- corundum (aluminum oxide), zinc–silicon defect pair (Zn(Al)–Si(Al)), charge +1, spin 1/2, about C1 symmetry, nucleus: O with 3 Al at 1.87 to 1.94 Å and 1 Zn at 2.06 Å, 2.56 Å from the atom with the most spin: r²SCAN on HSE06 geometries ¹⁷O quadrupole coupling constant -3.22 MHz, N↑ − N↓ in the atom's Voronoi cell 0.175 electrons
- polar orthorhombic hafnia (Pca21), hydrogen–titanium defect pair (H(i)–Ti(Hf)), charge +2, spin 1/2, about C1 symmetry, nucleus: O with 3 Hf at 2.01 to 2.20 Å, 4.97 Å from the atom with the most spin: r²SCAN on HSE06 geometries (remark: the electron may be partly the host's own) ¹⁷O quadrupole coupling constant 1.69 MHz, N↑ − N↓ in the atom's Voronoi cell 0.025 electrons
- MgO (Fm-3m), Ga on Mg's site next to a vacancy of Mg, charge +1, spin 1, about C2v symmetry, nucleus: O with 6 Mg at 2.08 to 2.15 Å, 2.93 Å from the atom with the most spin, mean of 4 alike: r²SCAN on HSE06 geometries ¹⁷O quadrupole coupling constant -0.77 MHz, N↑ − N↓ in the atom's Voronoi cell 0.038 electrons
- monoclinic zirconium dioxide (P21/c), lanthanum–hafnium defect pair (La(Zr)–Hf(Zr)), charge 0, spin 1/2, about C1 symmetry, nucleus: O with 3 Zr at 2.06 to 2.16 Å, 4.96 Å from the atom with the most spin: r²SCAN on HSE06 geometries (remark: a lower, rearranged state exists) ¹⁷O quadrupole coupling constant -0.55 MHz, N↑ − N↓ in the atom's Voronoi cell 0.018 electrons